Computed values

Calculations on YNbN2 (space group P6_3/mmc, no. 194) (temperature: 300, mass of: N, mass: 28.0) with Boltzmann equation in r2SCAN, with N's mass set to 28 yield a mean fractional linewidth ⟨Γ/ω⟩ at room temperature from the phonon BTE (r2SCAN, one element assigned a different mass) of 0.34 %, a relative coherence contribution to the lattice thermal conductivity at room temperature (BTE, r2SCAN, one element's mass changed) of 0.30 %, a r2SCAN BTE 4ph share of heat-carrying phonon scattering at room temperature with mass substitution on one element of 2.3 % and a κ-weighted median phonon MFP at room temperature with mass substitution on one element (Boltzmann transport, r2SCAN meta-GGA) of 56.9 nm. Calculations on Ba2CrOsO6 (space group Fm-3m, no. 225) (temperature: 300, mass of: Ba, mass: 40.0) with Boltzmann equation in r2SCAN, with Ba's mass set to 40 yield a mean fractional linewidth ⟨Γ/ω⟩ at room temperature from the phonon BTE (r2SCAN, one element assigned a different mass) of 1.20 %, a relative coherence contribution to the lattice thermal conductivity at room temperature (BTE, r2SCAN, one element's mass changed) of 3.00 %, a r2SCAN BTE 4ph share of heat-carrying phonon scattering at room temperature with mass substitution on one element of 6.0 % and a κ-weighted median phonon MFP at room temperature with mass substitution on one element (Boltzmann transport, r2SCAN meta-GGA) of 32.3 nm. Calculations on Rb2MgGeO4 (space group Pca2_1, no. 29) (temperature: 300, mass of: Rb, mass: 39.1) with Boltzmann equation in r2SCAN, with Rb's mass set to 39.1 yield a mean fractional linewidth ⟨Γ/ω⟩ at room temperature from the phonon BTE (r2SCAN, one element assigned a different mass) of 9.31 %. Calculations on Cs4CdGa12Sb6P4 (space group I-43m, no. 217) (temperature: 300, mass of: Cs, mass: 39.1) with Boltzmann equation in r2SCAN, with Cs's mass set to 39.1 yield a mean fractional linewidth ⟨Γ/ω⟩ at room temperature from the phonon BTE (r2SCAN, one element assigned a different mass) of 0.84 %, a r2SCAN BTE 4ph share of heat-carrying phonon scattering at room temperature with mass substitution on one element of 3.3 % and a κ-weighted median phonon MFP at room temperature with mass substitution on one element (Boltzmann transport, r2SCAN meta-GGA) of 91.1 nm. Calculations on Ru2NbIn (space group Fm-3m, no. 225) (temperature: 300, mass of: Nb, mass: 50.9) with Boltzmann equation in r2SCAN+rVV10, with Nb's mass set to 50.9 yield a mean fractional linewidth ⟨Γ/ω⟩ at room temperature from the phonon BTE (r2SCAN, one element assigned a different mass) of 0.39 %, a relative coherence contribution to the lattice thermal conductivity at room temperature (BTE, r2SCAN, one element's mass changed) of 0.88 %, a r2SCAN BTE 4ph share of heat-carrying phonon scattering at room temperature with mass substitution on one element of 4.5 % and a κ-weighted median phonon MFP at room temperature with mass substitution on one element (Boltzmann transport, r2SCAN meta-GGA) of 28.7 nm. Calculations on MoBO3 (space group R-3c, no. 167) (temperature: 300, mass of: Mo, mass: 45.0) with Boltzmann equation in r2SCAN, with Mo's mass set to 45 yield a mean fractional linewidth ⟨Γ/ω⟩ at room temperature from the phonon BTE (r2SCAN, one element assigned a different mass) of 0.50 %, a relative coherence contribution to the lattice thermal conductivity at room temperature (BTE, r2SCAN, one element's mass changed) of 1.00 %, a r2SCAN BTE 4ph share of heat-carrying phonon scattering at room temperature with mass substitution on one element of 5.0 % and a κ-weighted median phonon MFP at room temperature with mass substitution on one element (Boltzmann transport, r2SCAN meta-GGA) of 67.9 nm. Calculations on BeB38As38Te (space group P3, no. 143) (temperature: 300, mass of: Te, mass: 74.9) with Boltzmann equation in r2SCAN, with Te's mass set to 74.9 yield a mean fractional linewidth ⟨Γ/ω⟩ at room temperature from the phonon BTE (r2SCAN, one element assigned a different mass) of 0.03 %, a r2SCAN BTE 4ph share of heat-carrying phonon scattering at room temperature with mass substitution on one element of 21.5 % and a κ-weighted median phonon MFP at room temperature with mass substitution on one element (Boltzmann transport, r2SCAN meta-GGA) of 612.7 nm. Calculations on CrRh3O6 (space group R3) (temperature: 300, mass of: Cr, mass: 69.7) with Boltzmann equation in r2SCAN, with Cr's mass set to 69.7 yield a mean fractional linewidth ⟨Γ/ω⟩ at room temperature from the phonon BTE (r2SCAN, one element assigned a different mass) of 0.40 %, a relative coherence contribution to the lattice thermal conductivity at room temperature (BTE, r2SCAN, one element's mass changed) of 0.00 %, a r2SCAN BTE 4ph share of heat-carrying phonon scattering at room temperature with mass substitution on one element of 2.0 % and a κ-weighted median phonon MFP at room temperature with mass substitution on one element (Boltzmann transport, r2SCAN meta-GGA) of 197.4 nm. With Boltzmann equation in r2SCAN+rVV10, with V's mass set to 24.3, we obtain for MgVS2 (space group R-3m) (temperature: 300, mass of: V, mass: 24.3) a mean fractional linewidth ⟨Γ/ω⟩ at room temperature from the phonon BTE (r2SCAN, one element assigned a different mass) of 1.00 %, a relative coherence contribution to the lattice thermal conductivity at room temperature (BTE, r2SCAN, one element's mass changed) of 2.00 %, a r2SCAN BTE 4ph share of heat-carrying phonon scattering at room temperature with mass substitution on one element of 20.0 % and a κ-weighted median phonon MFP at room temperature with mass substitution on one element (Boltzmann transport, r2SCAN meta-GGA) of 17.3 nm. Calculations on BeAlB (space group F-43m, no. 216) (temperature: 300, grain: 20, mass of: Be, mass: 3.0) with Boltzmann equation in r2SCAN+rVV10, with Be's mass set to 3 yield a mean fractional linewidth ⟨Γ/ω⟩ at room temperature from the phonon BTE (r2SCAN, one element assigned a different mass) of 1.39 %, a relative coherence contribution to the lattice thermal conductivity at room temperature (BTE, r2SCAN, one element's mass changed) of 0.78 %, a r2SCAN BTE 4ph share of heat-carrying phonon scattering at room temperature with mass substitution on one element of 5.0 % and a κ-weighted median phonon MFP at room temperature with mass substitution on one element (Boltzmann transport, r2SCAN meta-GGA) of 127.6 nm. Calculations on CuPd2O3 (space group Cccm, no. 66) (temperature: 300, mass of: Pd, mass: 195.1) with Boltzmann equation in r2SCAN+rVV10, with Pd's mass set to 195.1 yield a mean fractional linewidth ⟨Γ/ω⟩ at room temperature from the phonon BTE (r2SCAN, one element assigned a different mass) of 0.48 %, a relative coherence contribution to the lattice thermal conductivity at room temperature (BTE, r2SCAN, one element's mass changed) of 0.44 %, a r2SCAN BTE 4ph share of heat-carrying phonon scattering at room temperature with mass substitution on one element of 8.5 % and a κ-weighted median phonon MFP at room temperature with mass substitution on one element (Boltzmann transport, r2SCAN meta-GGA) of 203.1 nm. With Boltzmann equation in r2SCAN, with Ta's mass set to 145, we obtain for TiTaRu4AlSi (space group P4/mmm, no. 123) (temperature: 300, mass of: Ta, mass: 145.0) a mean fractional linewidth ⟨Γ/ω⟩ at room temperature from the phonon BTE (r2SCAN, one element assigned a different mass) of 0.37 %, a relative coherence contribution to the lattice thermal conductivity at room temperature (BTE, r2SCAN, one element's mass changed) of 0.75 %, a r2SCAN BTE 4ph share of heat-carrying phonon scattering at room temperature with mass substitution on one element of 3.1 % and a κ-weighted median phonon MFP at room temperature with mass substitution on one element (Boltzmann transport, r2SCAN meta-GGA) of 36.4 nm. Calculations on CsK2TaTe4 (space group Pnma) (temperature: 300, mass of: K, mass: 132.9) with Boltzmann equation in r2SCAN+rVV10, with K's mass set to 132.9 yield a mean fractional linewidth ⟨Γ/ω⟩ at room temperature from the phonon BTE (r2SCAN, one element assigned a different mass) of 9.23 %. With Boltzmann equation in r2SCAN+rVV10, with Pt's mass set to 55.9, we obtain for CuPtO2 (space group Pmna) (temperature: 300, mass of: Pt, mass: 55.9) a mean fractional linewidth ⟨Γ/ω⟩ at room temperature from the phonon BTE (r2SCAN, one element assigned a different mass) of 0.61 %, a relative coherence contribution to the lattice thermal conductivity at room temperature (BTE, r2SCAN, one element's mass changed) of 0.40 %, a r2SCAN BTE 4ph share of heat-carrying phonon scattering at room temperature with mass substitution on one element of 11.8 % and a κ-weighted median phonon MFP at room temperature with mass substitution on one element (Boltzmann transport, r2SCAN meta-GGA) of 144.5 nm. Calculations on Mg2VO3 (space group P-3m1, no. 164) (temperature: 300, mass of: V, mass: 58.7) with Boltzmann equation in r2SCAN, with V's mass set to 58.7 yield a mean fractional linewidth ⟨Γ/ω⟩ at room temperature from the phonon BTE (r2SCAN, one element assigned a different mass) of 0.70 %, a relative coherence contribution to the lattice thermal conductivity at room temperature (BTE, r2SCAN, one element's mass changed) of 1.02 %, a r2SCAN BTE 4ph share of heat-carrying phonon scattering at room temperature with mass substitution on one element of 9.8 % and a κ-weighted median phonon MFP at room temperature with mass substitution on one element (Boltzmann transport, r2SCAN meta-GGA) of 30.7 nm.